DFT results

Formula	Symmetry	Case	experimental value	Method	Calculated band gap [eV]
AlGa3Sn4Se4	Pm	in the unit cell of AlGa3Sn4Te4	-	LDA	0.00
Nb2MoO8	Cmm2	under uniaxial strain of -3.6% in the [010] direction	-	MGGAC	1.95
Fe6In2N	P4/mmm	-	-	HSEsol	0.00
Fe6PtPdNi2	P4mm	-	-	PBEsol	0.00
SnSi3O8	C2	-	-	HSE06	5.66
AlB2-type molybdenum diboride	-	biaxially strained by -1.5% in the (11-20) plane	unstrained MoB2 (hexagonal, P6/mmm): band gap = 0 eV (metallic, no gap)	PBEsol+DMFT	0.00
La2TeS	R-3m	-	-	HSE06	0.00
Y4FeZn3	P4/mmm	-	-	r2SCAN	0.00